Calculated properties

Q: What does r2SCAN meta-GGA give for gallium segregated at the Cu(111)∥Ru(0001) coincidence interface (0.72 nm² of interface per solute atom, supercell with 13:12 surface cells, rotation angle 16.1°, in-plane strains in Ru of -2.7% and -2.7%) (remark: this method missed its lab check; an idealized interface, with no sites tried inside the Ru; the conductor would break within itself first)?
A: The Rice-Wang ΔW_sep per solute, solute retained on the cleaved Ru surface (< 0 embrittling) is 0.14 eV and the ΔW_sep (solute on the Ru fracture surface) is 0.03 J/m².

Task: estimate the PBEsol on HSE06 geometries result for a vacancy on the Ga sublattice adjacent to Hf incorporated on the In sublattice in ZnGaInO4 (space group P2/m) (Ga and Zn ordered in rows, charge -1, spin 1/2, on the In site with 6 O at a mean 2.19 Å, about C1 symmetry, nucleus: Ga with 5 O at 1.80 to 2.17 Å, 2.17 Å from the atom with the most spin) (remark: the isotropic part lacks core polarization).
Answer: isotropic hyperfine parameter a(⁶⁹Ga) -42.5 MHz and b(⁶⁹Ga) (axial hf term, A∥ = a + 2b) -0.94 MHz

Task: estimate the r²SCAN+rVV10 result for the reaction Nb-O + H2O → Nb-OH + H-O of one molecule with one Nb-O bond in non-crystalline Nb2O5 (at a typical Nb–O–Nb linkage of 151°, breaking bond 1.91 Å, target Nb bonded to 5 O, leaving O to 2 Nb) (remark: barely checked against measurements; a learned potential made the glass; other bonds change too; probably about 0.2 eV too low, to judge by coupled cluster on molecules; the search is unsure in glasses with a metal; includes the molecule's move from another atom, where it may react more easily; the attacked bond doesn't fully break).
Answer: Ea (from the molecule's lowest state next to the bond) 1.46 eV

Q: What does transition-state theory on ωB97M-V//r²SCAN+rVV10 give for the reaction [C4H11O3P]* + Ru(tmm)(CO)3 → [C4H11O3P]Ru(tmm)(CO)2* + CO (Ru(tmm)(CO)3 = tricarbonyl(trimethylenemethane)ruthenium) at a full inhibitor layer of butylphosphonic acid (bound by BuPO3H2 + OH* → PC4H10O3* + H2O; 4.5 per nm²) on hydroxylated ZrO2(-111) in the monoclinic phase, with 4.5 bridging OH/nm² (1.33 nm² supercell, gas pressure 10 Pa) (remark: not checked against measurements; the reference layer relaxed to a lower form; the separated products may be too high; with estimated vibrations)?
A: The Arrhenius-form activation energy for release of the gaseous product from the surface at 250 °C is 0.47 eV and the log10(k_des/s⁻¹) of the gaseous product at 250 °C is 7.6.

Q: What does ωB97M-V/SMD//B3LYP-D4 give for the Ga-O bond-breaking step in the wet etch of Ga(OH)2(H2O)-OSi(OH)3 (cluster model of Ga silicate) by aqueous HF with H3O⁺ (pathway with the new ligand coordinating to the metal first, 3 additional explicit waters, preformed etchant complex at 1 mol/L) (remark: this method missed its lab check; includes the metal's uptake of water; the metal may hold too few waters; forms with a further bridge, which can be much lower, were left out)?
A: The electronic energy of the product complex relative to the isolated reactants is -113.7 kJ/mol.

Task: estimate the rev-vdW-DF2//r²SCAN+rVV10 result for the reaction Ru(PhEt)(Et-chd·H)* + H2 → RuH(PhEt)(Et-chd·H)* + H* (with that H on an atom that held the fragment) on amorphous Al2O3 (7.2 OH/nm²) after the reaction O-H* + Ru(PhEt)(Et-chd) → O-Ru(PhEt)(Et-chd·H)* (1.11 nm² of surface per supercell) (remark: not checked against measurements; a product has no bond to the surface, and might desorb; one patch of a glass that a learned potential made; other bonds change too; the reference surface relaxed to a lower form; the slab has a lower form; the surface rearranged as it relaxed).
Answer: final-state energy with products adsorbed, relative to reactants at infinite separation -1.09 eV

Q: What does LC-ωPBE-D3(BJ)/SMD//B3LYP-D4 give for Si–Si bond rupture in aqueous medium with HF as the etching species (silicon represented by the cluster SiH2(OH)–SiH2SiH3) (3 additional explicit H₂O, etchant at 1 mol L⁻¹, alternative pathway (associative) rather than the lowest found) (remark: this method missed its lab check)?
A: The Gibbs free energy barrier at 25 °C (largest rise from the reactants or any preceding minimum) is 100.3 kJ/mol.

Q: What does DFT-LDA give for Pca2₁ ZrO2 with 3.12% Mg on cation sites, compensated by vacancies on 1.56% of O sites ((111) film, +3% biaxial strain, Zr31MgO63 SQS cell, homogeneous polarization switching with polar and spacer layers interchanged) (remark: not checked against measurements; the polar phase is strongly distorted)?
A: The barrier height for polarization switching is 21.8 meV per formula unit, the energy difference between the reversed and initial states at fixed dopant positions is 15.3 meV per formula unit and the Ps along c (ΔP/2) is 38.6 μC/cm².

Q: What does r²SCAN ΔSCF on r²SCAN+rVV10 geometries give for a surface Ru atom (bonded to O and 9 Ru, and to Cl of the adsorbate; 1.1 Å below the adsorbate-free surface's top heavy atom; one of 2 alike) beside reacted SnCl4 (split into Cl3Sn (on O and Ru) and Cl (on Ru)) on Ru(0001), with a quarter layer of O in hcp hollows (2×2) (coverage 0.99 per nm²) (remark: its lab check passed, but had no case like this; other products may be lower)?
A: The Ru 3d5/2 BE (vs. EF, one-point calibration to experiment) is 280.14 eV, the Ru 3d5/2 chemical shift referenced to the substrate's own Ru 3d5/2 line is 0.15 eV, the initial-state contribution to the substrate-referenced ruthenium 3d5/2 binding-energy shift is 0.21 eV and the Ru 3d5/2 final-state shift vs. the substrate line is -0.06 eV.

Q: What does HSE06 on r²SCAN+rVV10 geometries give for Ba-doped m-ZrO2 (P21/c), 3.12 cat% Ba, with 1.56% compensating O vacancies (coherent with the (111) plane of the polar phase at +3% biaxial strain, in its own most stable orientation, one SQS supercell (Zr31BaO63)) (remark: not checked against measurements)?
A: The shift of the highest occupied level from its position in the polar Pca2_1 film, using anion alignment is -0.06 eV and the conduction band minimum relative to that of the polar Pca21 film (aligned at the anions) is -0.03 eV.

Task: estimate the r2SCAN meta-GGA result for a Ga atom (bonded to 4 O and 1 H; to 4 O without the defect; 1.88 Å from the defect) at interstitial H (charge -1; as H on metal; nearest metals In at 1.7 Å, Ga at 1.9 Å, Zn at 2.9 Å, Ga at 3.0 Å and Ga at 3.2 Å) in amorphous In-Ga-Zn oxide (In:Ga:Zn = 3:1:2) (remark: not checked against measurements; a learned potential made the glass; usually not the lowest form at this charge; without the cell's charged background, about 0.2 eV higher per unit of positive charge; with the core hole its sign may differ).
Answer: initial-state Ga 1s binding energy relative to the average for gallium in the defect-free film 0.03 eV and defect-induced initial-state shift in the Ga 1s binding energy of the same atom 0.00 eV

Q: What does detailed balance with unit sticking on r²SCAN+rVV10//rev-vdW-DF2 give for Mo(110) with adsorbed CH3CH2CHCH2 (remark: the same calculation in rev-vdW-DF2 missed its lab check on binding energies)?
A: The base-10 logarithm of the desorption rate constant in s⁻¹ at 200 °C is -5.2, the base-10 logarithm of the desorption rate constant in s⁻¹ at 300 °C is -1.1 and the base-10 logarithm of the desorption rate constant in s⁻¹ at 400 °C is 1.7.